DFT results

formula & case & functional & remark & result \\
\hline
reaction MoO2(acac)2* → MoO2(CH3C(O)CC(CH3)O)(acac)* + H* on Mo(110) precovered with 14.3 Al per nm² & 1.75 nm² cell, acac: acetylacetonate & harmonic transition-state theory on RPBE//rev-vdW-DF2 & the barrier may be too high, as the path starts above the reactants' lowest state; may be too fast, as any rise to the separated fragments isn't counted & log10 of the forward rate constant in s⁻¹ (200 °C) 5.3; log10 of the forward rate constant in s⁻¹ (300 °C) 6.8; log10 of the forward rate constant in s⁻¹ (400 °C) 7.8; log10 of the reaction probability per collision from the gas (300 °C) 0.0 \\
H transfer to the surface (SiH$_3$N(CH$_3$)$_2$* → SiH$_2$N(CH$_3$)$_2$* + H*) on the Si-terminated C54-TiSi$_2$(111) slab with a preadsorbed Si adlayer of 8.8 atoms nm⁻² & A = 1.36 nm² & harmonic transition-state theory on RPBE//rev-vdW-DF2 & the reactant is unbound in this method, so this means little & log10 of the forward rate constant in s⁻¹ (200 °C) 5.3; log10 of the forward rate constant in s⁻¹ (300 °C) 6.4; log10 of the forward rate constant in s⁻¹ (400 °C) 7.2 \\
dissociation step Al(CH$_3$)$_3$(ad) → Al(CH$_3$)$_2$(ad) + CH$_3$(ad) on Ru(10-15) precovered with 7.4 × 10¹⁴ CH$_3$/cm² & A = 1.35 nm² & harmonic transition-state theory on RPBE//rev-vdW-DF2 & a bond is so stretched that an adsorbate may be little more than its pieces; the layer rearranges into a higher form than its reference, and a lower one may exist; an adsorbed state may be short-lived; may be too fast, as any rise to the separated fragments isn't counted; the reactant is unbound in this method, so this means little & log10 of the forward rate constant in s⁻¹ (200 °C) 11.7; log10 of the forward rate constant in s⁻¹ (300 °C) 11.9; log10 of the forward rate constant in s⁻¹ (400 °C) 12.0 \\
reaction Hf(N(CH3)2)3(NH3)* → Hf(N(CH3)2)3(NH2)* + H* on Hf/N-terminated HfN(100) & - & harmonic transition-state theory on r²SCAN+rVV10//rev-vdW-DF2 & the same calculation in rev-vdW-DF2 missed its lab check on barriers; the barrier may be too low, as DFT didn't follow the whole path & log10 of the forward rate constant in s⁻¹ (200 °C) 10.6; log10 of the forward rate constant in s⁻¹ (300 °C) 10.8; log10 of the forward rate constant in s⁻¹ (400 °C) 11.0; log10 of the backward rate constant in s⁻¹ (300 °C, per site at unit coverages) -8.9 \\
Ir(111) surface step CH$_3$CH$_2$OH(a) → CH$_3$CH$_2$O(a) + H(a) (1.9 MeCp/nm² preadsorbed) & A = 1.61 nm² & harmonic transition-state theory on optB88-vdW//rev-vdW-DF2 & the same calculation in rev-vdW-DF2 missed its lab check on clean surfaces' barriers & log10 of the forward rate constant in s⁻¹ (200 °C) 7.2; log10 of the forward rate constant in s⁻¹ (300 °C) 8.1; log10 of the forward rate constant in s⁻¹ (400 °C) 8.7; log10 of the backward rate constant in s⁻¹ (300 °C, per site at unit coverages) 8.1 \\
reaction Ni(acac)2* → Ni(CH3C(O)CHC(CH2)O)(acac)* + H* on Ni/Si-terminated NiSi(111) precovered with 3.9 CH3 per nm² & 1.54 nm² cell, acac: acetylacetonate & harmonic transition-state theory on rev-vdW-DF2 & this method missed its lab check on clean surfaces' barriers; may be too fast, as any rise to the separated fragments isn't counted & log10 of the forward rate constant in s⁻¹ (200 °C) 2.2; log10 of the forward rate constant in s⁻¹ (300 °C) 4.0; log10 of the forward rate constant in s⁻¹ (400 °C) 5.3 \\
the reaction Al(CH3)F* → Al(CH3)* + F* on Al/Ru-terminated RuAl(110) & - & harmonic transition-state theory on r²SCAN+rVV10//rev-vdW-DF2 & the same calculation in rev-vdW-DF2 missed its lab check on barriers; the slab's lower magnetic state isn't used & log10 of the forward rate constant in s⁻¹ (200 °C) 7.4; log10 of the forward rate constant in s⁻¹ (300 °C) 8.6; log10 of the forward rate constant in s⁻¹ (400 °C) 9.5; log10 of the backward rate constant in s⁻¹ (300 °C, per site at unit coverages) 13.1 \\
splitting of adsorbed cyclo[CH(SiI$_2$)CHCHCHCH] into surface-bound cyclopentadienyl and SiI$_2$ on the silicon-terminated (210) face of HfSi (lattice constants b < c < a) & - & harmonic transition-state theory on optB88-vdW//rev-vdW-DF2 & the same calculation in rev-vdW-DF2 missed its lab check on barriers & log10 of the forward rate constant in s⁻¹ (200 °C) 8.7; log10 of the forward rate constant in s⁻¹ (300 °C) 9.5; log10 of the forward rate constant in s⁻¹ (400 °C) 10.0; log10 of the backward rate constant in s⁻¹ (300 °C, per site at unit coverages) 6.5 \\
surface reaction HCO_ads → CH_ads + O_ads on single-crystal Rh(100) & - & harmonic transition-state theory on optB88-vdW//rev-vdW-DF2 & the same calculation in rev-vdW-DF2 missed its lab check on barriers & log10 of the forward rate constant in s⁻¹ (200 °C) 2.5; log10 of the forward rate constant in s⁻¹ (300 °C) 4.3; log10 of the forward rate constant in s⁻¹ (400 °C) 5.6; log10 of the backward rate constant in s⁻¹ (300 °C, per site at unit coverages) 1.9 \\
SiH$_3$CH$_3$* dissociation into SiH$_2$CH$_3$* and H* on the Si-terminated (112) surface of tetragonal MoSi$_2$ with 5.6 preadsorbed I atoms per nm² & A = 1.24 nm² & harmonic transition-state theory on optB88-vdW//rev-vdW-DF2 & the same calculation in rev-vdW-DF2 missed its lab check on clean surfaces' barriers; the surface itself rearranges; the barrier may be far too high, as the path may not begin at the reactant's lowest pose; the layer rearranges into a higher form than its reference, and a lower one may exist; the search may have missed a lower arrangement of the layer & log10 of the forward rate constant in s⁻¹ (200 °C) 0.4; log10 of the forward rate constant in s⁻¹ (300 °C) 2.4; log10 of the forward rate constant in s⁻¹ (400 °C) 3.9 \\
reaction Al(N(CH3)2)3* → Al(N(CH3)2)2* + N(CH3)2* on Al/Ni-terminated NiAl(110) precovered with 2.4 acac per nm² & 1.64 nm² cell, acac: acetylacetonate & harmonic transition-state theory on RPBE//rev-vdW-DF2 & may be too fast, as any rise to the separated fragments isn't counted; the reactant is unbound in this method, so this means little & log10 of the forward rate constant in s⁻¹ (200 °C) 5.1; log10 of the forward rate constant in s⁻¹ (300 °C) 6.5; log10 of the forward rate constant in s⁻¹ (400 °C) 7.4 \\
the reaction CH4* → CH3* + H* on Al/Cu-terminated θ-CuAl2(101) & - & harmonic transition-state theory on rev-vdW-DF2 & this method missed its lab check on barriers & log10 of the forward rate constant in s⁻¹ (200 °C) -5.1; log10 of the forward rate constant in s⁻¹ (300 °C) -2.4; log10 of the forward rate constant in s⁻¹ (400 °C) -0.5; log10 of the backward rate constant in s⁻¹ (300 °C, per site at unit coverages) 0.4; log10 of the reaction probability per collision from the gas (300 °C) -13.7 \\
CH$_3$O* dissociation to CH$_3$* + O* on the CoSi$_2$(110) surface exposing both Co and Si & - & harmonic transition-state theory on r²SCAN+rVV10//rev-vdW-DF2 & the same calculation in rev-vdW-DF2 missed its lab check on barriers & log10 of the forward rate constant in s⁻¹ (200 °C) 2.1; log10 of the forward rate constant in s⁻¹ (300 °C) 4.2; log10 of the forward rate constant in s⁻¹ (400 °C) 5.8; log10 of the backward rate constant in s⁻¹ (300 °C, per site at unit coverages) -5.2 \\
the reaction Al(N(CH3)2)3I* → Al(N(CH3)2)2I* + N(CH3)2* on Al/Cu-terminated η2-CuAl(001) (axes b < c < a) & - & harmonic transition-state theory on r²SCAN+rVV10//rev-vdW-DF2 & the same calculation in rev-vdW-DF2 missed its lab check on barriers; DFT didn't follow the whole path & log10 of the forward rate constant in s⁻¹ (200 °C) 3.5; log10 of the forward rate constant in s⁻¹ (300 °C) 5.2; log10 of the forward rate constant in s⁻¹ (400 °C) 6.4; log10 of the backward rate constant in s⁻¹ (300 °C, per site at unit coverages) 4.0 \\
conversion of Al(N(CH$_3$)$_2$)3 and NiCl$_2$ into Al(N(CH$_3$)$_2$)3Cl and NiCl (all adsorbed) on the aluminum-terminated (10-11) face of Ni$_2$Al$_3$ & - & harmonic transition-state theory on optB88-vdW//rev-vdW-DF2 & the same calculation in rev-vdW-DF2 missed its lab check on barriers & log10 of the forward rate constant in s⁻¹ (200 °C, per site at unit coverages) -1.2; log10 of the forward rate constant in s⁻¹ (300 °C, per site at unit coverages) 1.0; log10 of the forward rate constant in s⁻¹ (400 °C, per site at unit coverages) 2.6; log10 of the backward rate constant in s⁻¹ (300 °C, per site at unit coverages) 5.0 \\
the reaction ScCl3* → ScCl2* + Cl* on Al/Sc-terminated Al3Sc(111) precovered with 3.4 CH3CH(CH2)CH3 per nm² & 1.16 nm² cell & harmonic transition-state theory on rev-vdW-DF2 & this method missed its lab check on clean surfaces' barriers; the layer rearranges into a higher form than its reference, and a lower one may exist; the saddle has no imaginary mode on a rigid slab; may be too fast, as any rise to the separated fragments isn't counted & log10 of the forward rate constant in s⁻¹ (200 °C) 7.4; log10 of the forward rate constant in s⁻¹ (300 °C) 8.3; log10 of the forward rate constant in s⁻¹ (400 °C) 8.9 \\
reaction CH$_3$CCH* → CH$_3$CC* + H* on Al-terminated D023-ZrAl$_3$(110) & - & harmonic transition-state theory on r²SCAN+rVV10//rev-vdW-DF2 & the same calculation in rev-vdW-DF2 missed its lab check on barriers & log10 of the forward rate constant in s⁻¹ (200 °C) -5.9; log10 of the forward rate constant in s⁻¹ (300 °C) -2.6; log10 of the forward rate constant in s⁻¹ (400 °C) -0.2; log10 of the backward rate constant in s⁻¹ (300 °C, per site at unit coverages) 4.7; log10 of the reaction probability per collision from the gas (300 °C) 0.0 \\